Formula & Space group & Functional & Energy of mixing from MgZn7O8 and MgZn7S8 in the P3m1 structure [meV/atom] \\
\hline
MgZn$_{7}$S$_{2}$O$_{6}$ & P3m1 & LDA & 44.97 \\
MgZn7S6O2 & P3m1 & LDA & 53.69 \\